Calculated properties

Crystal & System & Method & Remark & Result \\
\hline
bare rutile SnO2(110) & etch step *OH + *OH → *O + H2O(g) (H2O forming from OH and a neighbouring OH; once the site has reacted with 2 HF), 1.29 nm² cell & r²SCAN+rVV10 & sensitive to the slab's thickness; the initial surface may have a lower form & HOMO level of the slab before the etch step (E$_{vac}$ = 0) -7.93 eV; lowest unoccupied orbital energy of the initial slab on the absolute vacuum scale -6.48 eV \\
amorphous In-Ga-Zn oxide (In:Ga:Zn = 1:1:4) & In atom (bonded to 5 O; 3.97 Å from the defect) at an O vacancy (charge 0; the missing O was bonded to 1 In, 1 Ga and 2 Zn; nearest metals Ga at 1.6 Å, Zn at 1.7 Å, In at 2.1 Å, Zn at 2.6 Å and Ga at 3.3 Å) & LAK on r²SCAN geometries & such values missed their lab check, which had only other elements; a learned potential made the glass & C_Q (e²qQ/h) of ¹¹⁵In 66 MHz \\